diffusion Monte Carlo on cohesion (with LDA's fixed nodes, against r2SCAN) gives Sr₂Ca₂Sb₂O (I4/mmm) a DMC correction to the cohesive energy of -0.15 eV per atom.